* PdCs3Cl6 (P21/c): r²SCAN+rVV10 magnetic moment 0.00 μB per atom